First-principles data

the reaction CH2CHCCH* → CHCHCCH* + H* on Mo(110) / RPBE//rev-vdW-DF2 / activation energy from the adsorbed reactant 0.55 eV / ETS − E(gas-phase reactant) -3.06 eV
the reaction Ru(cymene)* → Ru* + cymene* on Ru(10-15), cymene: p-cymene / optB88-vdW//rev-vdW-DF2 (remark: the same calculation in rev-vdW-DF2 missed its lab check; DFT didn't follow the whole path; an earlier saddle may be higher) / activation energy from the adsorbed reactant 1.17 eV